{"compound": "lithium magnesium nitride (001)", "space_group": "Pnma", "system": "d_slab = 10.0 Å", "method": "PBEsol", "surface energy [J/m²]": 1.84}